Compound	Symmetry	System	Functional	Remark	net magnetization [Bohr magnetons per atom]
Co10CuNi	Cm	-	LDA	-	1.32
Co7Pt	Fm-3m	+2% biaxial strain in the (001) plane	rMGGAC	doubtful: the cells may be in different spin or electronic states, so their differences needn't come from the stated change	1.73
Co$_5$Al$_4$	I4/mmm	-	PBEsol	-	0.29
CrH$_3$ (chromium trihydride)	Pm$\bar{3}$m	-	r²SCAN	-	0.67